DFT results

Compound; Symmetry; System; Theory; Remark; Result
bare Mo(110); -; "reaction Mo(CO)6 → Mo(CO)5* + CO* at a full inhibitor layer of hexafluoroacetylacetone (enol) (bound by Hhfac → C5HO2F6* + ½ H2; 2.6 per nm²), less one molecule per cell,, 1.54 nm² cell"; r2SCAN+rVV10; "not checked against measurements; the top may be a constrained point on the way into the layer"; "TS energy relative to separated reactants -0.70 eV; change in transition-state energy on inhibition, inhibited minus uninhibited, most favourable site on each surface 4.62 eV"
ZrO2:(Sc,Nb) in the polar Pca2₁ phase, on 3.12% and 3.12% of cation sites respectively; -; stress-free, one Zr30ScNbO64 SQS, homogeneous ferroelectric reversal along the tetragonal-mediated path; r2SCAN+rVV10; -; "transition-state cell volume normalised by the number of cation sites 33.89 Å³; calculated E_gap (at the transition state) 3.76 eV"
Zn(Me-amd)(C2H5) adsorbed on Ir(111); -; Me-amd: N,N'-dimethylacetamidinate; rev-vdW-DF2; this method missed its lab check on binding energies; "adsorption free energy in the harmonic approximation at 200 °C and 10 Pa -1.32 eV; adsorption free energy in the harmonic approximation at 300 °C and 10 Pa -0.96 eV; adsorption free energy in the harmonic approximation at 400 °C and 10 Pa -0.60 eV"
scandium trialuminide; Pm-3m; freestanding 1.02 nm (100) film, 5 atomic planes, Al termination on each side, ordered F adsorption on the top surface at 6 atoms nm⁻²; r2SCAN; -; DOS at E_F per conductor atom 0.485 states/(eV atom)
gas-phase reaction Li(NEtMe) → Li(NHMe) + C2H4; -; -; ωB97M-V//PBE0-D3(BJ); not checked against measurements; "ΔH(298 K) of reaction 86.5 kJ mol⁻¹; Gibbs free energy of reaction at 298 K and 1 bar 38 kJ mol⁻¹; Gibbs free energy of reaction at 500 K and 1 bar 5 kJ mol⁻¹; Gibbs free energy of reaction at 700 K and 1 bar -27 kJ mol⁻¹"
cerium-doped wurtzite Zn0.67Mg0.33O (4.17% of the cation sites) with 4.17% compensating cation vacancies; -; zero stress, one Zn28Mg16Ce2O48 special quasirandom structure (SQS); LDA; the same calculation in r2SCAN+rVV10 missed its lab check; "electronic dielectric constant in the basal plane 4.08; high-frequency dielectric constant parallel to the c axis 4.19"
amorphous SiOₓ with x = 1.75 (modelled as Si40O70); -; reaction Si-Si + HF → Si-F + H-Si of one molecule with one Si-Si bond, at one 2.37 Å bond picked for a low transition state, with the attacked Si bonded to 3 O and 1 Si, and the leaving Si to 3 O and 1 Si at angles of 107°, 110° and 112° to the bond; r2SCAN+rVV10; "the glass is a bond-switching model; other bonds change too; the highest of 2 saddles; a higher saddle may lie on the way"; zero-point energy correction to the transition-state energy relative to the free gas and the empty glass -0.03 eV
Co(0001) (clean surface); -; "reaction [C6H5N]H* + CoCp2 → [C6H5N]Co(C5H5)* + CpH (CoCp2 = bis(cyclopentadienyl)cobalt) at a full inhibitor layer of aniline (bound by aniline → C6H6N* + ½ H2; 2.0 per nm²), lateral cell area 1.47 nm², under 10 Pa of gas"; transition-state theory on optB88-vdW//r2SCAN+rVV10; "not checked against measurements; a spectator ligand has slipped on or left its metal; its electronic state is in doubt; with estimated vibrations"; lg(k/s⁻¹) for the reaction starting from the adsorbed state, 250 °C -4.8